DFT results

Crystal; Space group; Method; Theoretical energy gap [eV]
rhombohedral LuYCu2O4; R-3m; HSE06 hybrid DFT; 4.0